First-principles data

the reaction Mo((CH3)3CN)2(N(CH3)2)2(g) + 2 SiH3Cl(g) → MoSi2(s) + 2 (CH3)3CNH2(g) + 2 CH3NCH2(g) + H2(g) + 2 HCl(g)
functional: ωB97M-V with measured sublimation enthalpies and rev-vdW-DF2's formation energy of the solid
remark: this method missed its lab check
Δ_rH(298 K): -0.98 eV

reaction Co(iPr-dad)2(g) + 2 SiH3CH3(g) → CoSi2(s) + 2 CH3CCH(g) + 4 C2H4(g) + 4 HCN(g) + 8 H2(g), iPr-dad: 1,4-diisopropyl-1,4-diazabutadiene
functional: ωB97M-V with measured sublimation enthalpies and rev-vdW-DF2's formation energy of the solid
remark: this method missed its lab check
Δ_rH(298 K): 11.53 eV

reaction Rh(hfac)(CO)2(g) + 1/4 CH3OH(g) → Rh(s) + Hhfac(g) + 9/4 CO(g), Hhfac: hexafluoroacetylacetone (enol), hfac: hexafluoroacetylacetonate
functional: ωB97M-V with measured sublimation enthalpies
remark: this method missed its lab check
Δ_rH(298 K): 0.35 eV

reaction NiCp(NO)(g) + 11 O3(g) → Ni(s) + 5 CO2(g) + 3/2 H2(g) + NO(g) + 11 O2(g) + H2O(g)
functional: ωB97M-V with measured sublimation enthalpies
remark: this method missed its lab check
Δ_rH(298 K): -45.10 eV

reaction Ru(hfac)2(CO)2(g) + Al(CH3)3(g) → Ru(s) + Al(hfac)(CH3)2(g) + Hhfac(g) + 1/2 C2H4(g) + 2 CO(g), Hhfac: hexafluoroacetylacetone (enol), hfac: hexafluoroacetylacetonate
functional: ωB97M(2) with measured sublimation enthalpies
remark: the same calculation in ωB97M-V missed its lab check
Δ_rH(298 K): 0.10 eV

reaction WO2Cl2(g) + 1/4 (CH3)3CNH2(g) → W(s) + CO2(g) + 2 HCl(g) + 1/4 NH3(g)
functional: ωB97M-V with measured sublimation enthalpies
remark: this method missed its lab check
Δ_rH(298 K): 0.97 eV

overall reaction 5 MoI4(g) + 8 SiH3CH3(g) → Mo5Si3(s) + 5 SiI4(g) + 8 H2(g) + 8 CH4(g)
functional: ωB97M-V with measured sublimation enthalpies and rev-vdW-DF2's formation energy of the solid
remark: this method missed its lab check
Δ_rH(298 K): -19.17 eV

reaction Co(acac)2(g) + 16 H2O(g) → Co(s) + 10 CO2(g) + 23 H2(g), acac: acetylacetonate
functional: ωB97M(2) with measured sublimation enthalpies
remark: the same calculation in ωB97M-V missed its lab check
Δ_rH(298 K): 7.18 eV

the reaction TiCpCl3(g) + 17/3 SiH2Cl2(g) → TiSi2(s) + 5/3 CH3CCH(g) + 11/3 SiCl2(g) + 4/3 H2(g) + 7 HCl(g)
functional: ωB97M-V with measured sublimation enthalpies and rev-vdW-DF2's formation energy of the solid
remark: this method missed its lab check
Δ_rH(298 K): 12.36 eV

reaction 1/2 [ScCl3]2(g) + 4 SiH4(g) → ScSi(s) + 3 SiH3Cl(g) + 7/2 H2(g)
functional: CCSD(T) with measured sublimation enthalpies and rev-vdW-DF2's formation energy of the solid
Δ_rH(298 K): 1.13 eV

the reaction Ni(CH2CHCH2)Cp(g) + 13 AlH(CH3)2(g) → NiAl3(s) + Al(CH2CHCH2)(CH3)2(g) + AlCp(g) + 8 Al(CH3)3(g) + 13/2 H2(g)
functional: ωB97M-V with measured sublimation enthalpies and rev-vdW-DF2's formation energy of the solid
remark: this method missed its lab check
Δ_rH(298 K): -7.57 eV

reaction PtF6(g) + Al(CH3)3(g) → Pt(s) + AlF3(g) + 3 CH3F(g)
functional: CCSD(T) with measured sublimation enthalpies
Δ_rH(298 K): -13.73 eV

the reaction 5 Ti(CH3)2Cp2(g) + 3/2 Si3H8(g) → Ti5Si3(s) + 10 CpH(g) + 5 C2H4(g) + 3 H2(g) + 3/2 SiH4(g)
functional: ωB97M(2) with measured sublimation enthalpies and rev-vdW-DF2's formation energy of the solid
remark: the same calculation in ωB97M-V missed its lab check
Δ_rH(298 K): 6.78 eV

reaction Cu(hfac)2(g) + [AlI3]2(g) + 21/2 H2(g) → CuAl(s) + Al(hfac)I2(g) + CH3CCH(g) + C2H4(g) + 2 H2O(g) + 6 HF(g) + 4 HI(g), hfac: hexafluoroacetylacetonate
functional: ωB97M-V with measured sublimation enthalpies and rev-vdW-DF2's formation energy of the solid
remark: this method missed its lab check
Δ_rH(298 K): -0.94 eV

the reaction Ni(PF3)4(g) + SiH3CH3(g) → NiSi(s) + 4 PF3(g) + H2(g) + CH4(g)
functional: ωB97M-V with measured sublimation enthalpies and rev-vdW-DF2's formation energy of the solid
remark: this method missed its lab check
Δ_rH(298 K): -0.33 eV

the reaction Ir(CH2CHCHCH2)Cp(g) + 2/11 (CH3)3CNH2(g) → Ir(s) + CpH(g) + 25/22 CH2CHCHCH2(g) + 2/11 HCN(g)
functional: ωB97M-V with measured sublimation enthalpies
remark: this method missed its lab check
Δ_rH(298 K): 0.43 eV